Computed values

- hydroxylated hexagonal La2O3(0001), with 10.0 OH per nm², surface O atom (bonded to H and 2 La; accepting an H bond from N; 0.1 Å above the adsorbate-free surface's top heavy atom) beside intact adsorbed aniline, coverage 0.83 per nm²: r2SCAN+rVV10 (remark: one of several forms of this termination; the surface is metastable, as it has a lower form; a bond of the surface opens) O–H bond length 0.96 Å, length of the shortest oxygen–lanthanum bond 2.53 Å, largest bonded O–La distance 2.57 Å, H-bond distance as acceptor, measured to the H on the donor N 1.85 Å
- amorphous InGaZnO4 bearing 6.9 OH groups per square nanometer, surface O atom (bonded to H and Ga, and to Zr of the adsorbate; donating an H bond to O; 1.4 Å below the adsorbate-free surface's top heavy atom) beside the adsorbed product of the step O-Zr(NMe2)3* + H2O → O-Zr(NMe2)2(OH)* + HNMe2 (earlier: Zr(NMe2)4 binds at O-H and loses NMe2 as HNMe2), coverage 0.86 per nm²: r2SCAN+rVV10 (remark: one small patch, and a learned potential made the glass; the surface is metastable, as it has a lower form; the product may have lower forms) O–H bond length 0.97 Å, O–Ga bond length 2.01 Å, interatomic distance of the O-Zr bond (substrate to adsorbate) 2.16 Å, donated H-bond length (H···O) 2.11 Å
- hydroxylated (-111) surface of monoclinic HfO2 with 2.3 terminal and 2.3 bridging OH groups per nm², surface O atom (bonded to H and Hf, and to Si of the adsorbate; donating an H bond to F; 0.2 Å above the adsorbate-free surface's top heavy atom) beside reacted SiMe3F (split into C3H9Si (on O) and F (on Hf)), coverage 0.76 per nm²: r2SCAN+rVV10 (remark: other products may be lower) O–H bond length 1.01 Å, O–Hf bond length 2.25 Å, interatomic distance of the O-Si bond (substrate to adsorbate) 1.69 Å, donated H-bond length (H···F) 1.53 Å
- β-Si3N4(0001) (6.0 NH2/nm², 6.0 NH/nm²), O atom (in a molecule with no bond to the surface; bonded to H and C; accepting an H bond from N, donating an H bond to N) of intact adsorbed EtCOOH, coverage 0.67 per nm²: r2SCAN+rVV10 O–H bond length 1.05 Å, O–C bond length 1.32 Å, H-bond distance as acceptor, measured to the H on the donor N 2.29 Å, donated H-bond length (H···N) 1.57 Å, Δz above the uppermost heavy atom of the adsorbate-free surface 1.9 Å